Simulation summary

Crystal; System; Theory; Remark; Defect level (+2/+1) above EV of a-InGa3Zn2O8 [eV]
N-decorated O vacancy near the interface of amorphous Al2O3 on amorphous InGa3Zn2O8; in the amorphous InGa3Zn2O8, 2.6 Å away from interface 1; HISS; "one site in one model; includes a wider rearrangement of the stack; the same calculation in HSE06 missed its lab check"; 1.72